According to optB86b-vdW, a (110)-oriented surface of inverse Heusler Fe2CoAl (9.9 Å film) has a work function of 4.93 eV.

At the PBEsol level, the (101) surface of Nb3B2 [P4/mbm] (8.7 Å film) shows a work function of 3.84 eV. Experimentally, Nb3B2 (P4/mbm) has a work function of 3.37 eV (298 K).

At the HSE06 level, a (11-20)-oriented surface of Ru3PtAl4 [R-3m, rhombohedral] (10.5 Å film) shows a work function of 4.75 eV.

According to BLYP, the (110) surface of Au7Ag2In2 [C2/m] (18.6 Å film) has a work function of 4.02 eV.

According to PBEsol, a (100)-oriented surface of TiAl3N4 [I4/mmm, tetragonal] (10.3 Å film) has a work function of 2.31 eV.

According to PBEsol, the (110) surface of Sc3BC3 [P4/mmm] (11.7 Å film) has a work function of 3.85 eV.

According to PBEsol, a (110)-oriented surface of La2AsSb [P4/mmm, tetragonal] (18.9 Å film) has a work function of 3.96 eV.

According to r²SCAN, a (10-10)-oriented surface of Fe2CoNi3 [P-3m1, trigonal] (4.3 Å film) has a work function of 4.56 eV.

At the mBEEF level, a (100)-oriented surface of ScZrTe [P4/nmm, tetragonal] (12.2 Å film) shows a work function of 3.49 eV.

According to r²SCAN, a (10-10)-oriented surface of HfMo2N3 [P6_322, hexagonal] (4.3 Å film) has a work function of 3.42 eV.

At the HSE06 level, the (10-10) surface of Fe6Ge2P [P-62m] (16.4 Å film) shows a work function of 4.51 eV.

According to LDA, a (010)-oriented surface of Ba2CaNbO6 [C2/m, monoclinic] (5.9 Å film) (remark: doubtful) has a work function of 5.00 eV.